DFT results

Crystal & Case & Theory & Remark & Elevation gain of the departing fragment at 13.3 fs [Å] & Elevation gain of the departing fragment at 26.8 fs [Å] & Elevation gain of the departing fragment at 41.8 fs [Å] & Elevation gain of the departing fragment at 59.8 fs [Å] & Elevation gain of the departing fragment at 83.8 fs [Å] & Elevation gain of the departing fragment at 116.8 fs [Å] \\
\hline
reconstructed variant of OH-bearing amorphous InGaZnO$_{4}$ & recoil ejection of In from the surface, kick along the outward normal to the In atom, which has 6 In-O bonds to the surface and lies 2.19 Å below the highest atom, 1.16 nm² cell at 0 K, one trajectory after a recoil of 10.3 eV, the departing fragment being the kicked atoms with any ligands that hung on them, less any that have broken away & r2SCAN molecular dynamics & may be off, as the trajectory didn't conserve energy well; a learned potential made the glass & 0.54 & 1.04 & 1.52 & 2.00 & 2.51 & 3.01 \\